Computed values

compound & method & interfacial energy σ [J/m²] \\
\hline
Ni on Si(111) & DFT-r2SCAN & -1.68 \\
GaAs (110) covered by Ru & DFT-r2SCAN & 1.38 \\
InP (001) covered by Zn & DFT-r2SCAN & 0.532 \\
CdZnTe2 (110) covered by Er & DFT-r2SCAN & -2.10 \\
Sc on GaSb(110) & DFT-r2SCAN & -2.24 \\
Si (111) covered by Sc5Si3 & DFT-r2SCAN & 0.643 \\
SiGe (110) covered by Hf5Si3 & DFT-r2SCAN & 0.826 \\
Ge (110) covered by Zr3Si2 & DFT-r2SCAN & 0.627 \\
ZrN on ZnS(001) & DFT-r2SCAN & 0.939 \\
SiGe (001) covered by Ir & DFT-r2SCAN & -0.890 \\
GaSb (001) covered by Ti & DFT-r2SCAN & -0.103 \\
BP (001) covered by LaSi2 & DFT-r2SCAN & 0.188 \\
InAlP2 (110) covered by Ga & DFT-r2SCAN & 0.458 \\
Ge (111) covered by WGe2 & DFT-r2SCAN & 1.18 \\
PtSi on InAs(001) & DFT-r2SCAN & 0.669 \\
Lu on AlSb(001) & DFT-r2SCAN & -1.38 \\